Simulation summary

DFT (r2SCAN) gives an O atom (bonded to 1 Ga and 2 Zn; to 2 Ga and 2 Zn without the defect; 2.38 Å from the defect) at an O vacancy (charge +2; the missing O was bonded to 1 In, 1 Ga and 1 Zn; nearest metals In at 2.4 Å, Zn at 2.5 Å, Ga at 3.0 Å, Ga at 3.4 Å and Zn at 3.8 Å) in low-density a-InGaZnO4 model with ρ = 4.75 g·cm⁻³ (remark: not checked against measurements; a learned potential made the glass; includes a lasting rearrangement of the glass; without the cell's charged background, about 0.2 eV higher per unit of positive charge; with the core hole its sign may differ) an initial-state O 1s binding-energy shift (relative to its element's mean in the defect-free film) of -0.19 eV and an initial-state O 1s binding-energy shift (relative to the same atom without the defect) of -0.26 eV.